When Ca8Te3SeCl8 in C2/m is calculated with r²SCAN, the mean distance d_avg of the 4 nearest atoms from the Cl site is 2.796 Å.